Formula & Symmetry & Theory & Remark & ΔE$_{mix}$ vs. I4/mmm Cd$_3$F$_2$Br$_4$ and I4/mmm Cd$_3$F$_2$Cl$_4$ [meV/atom] \\
\hline
Cd$_3$F$_2$BrCl$_3$ & Fmm2, orthorhombic & LAK & doubtful: it includes the strain energy of another functional's geometry & -0.159 \\
Cd$_3$F$_2$Br$_3$Cl & Fmm2, orthorhombic & DFT (PBE) & - & 0.557 \\
Cd3F2Br2Cl2 & Fmmm & optB88-vdW & - & -2.235 \\